{"compound": "non-crystalline In-Ga oxide of metal composition In:Ga = 3:1", "system": "O atom (neighbours Ga at 1.92 Å (which has 4 O), Ga at 2.00 Å (5 O), In at 2.32 Å (6 O), In at 2.34 Å (6 O); 2.5 Å from the defect) at an O vacancy (charge +2; the missing O was bonded to 3 In and 1 Ga; nearest metals In at 2.0 Å, In at 2.0 Å, Ga at 2.2 Å, In at 2.6 Å and Ga at 3.7 Å)", "method": "LAK on r2SCAN geometries", "remark": "such values missed their lab check; a learned potential made the glass", "NQCC C_Q for ¹⁷O [MHz]": 2.66, "ηQ": 0.64}
{"compound": "non-crystalline Ga-Zn oxide of metal composition Ga:Zn = 1:2", "system": "O atom (bonded to 1 Ga and 3 Zn; 3.34 Å from the defect) at an O vacancy (charge 0; the missing O was bonded to 1 Ga and 3 Zn; nearest metals Ga at 1.4 Å, Zn at 2.0 Å, Zn at 2.4 Å, Zn at 2.5 Å and Ga at 3.4 Å)", "method": "HSE06 on r2SCAN geometries", "remark": "such values missed their lab check; a learned potential made the glass; includes a lasting rearrangement of the glass", "NQCC C_Q for ¹⁷O [MHz]": 2.72}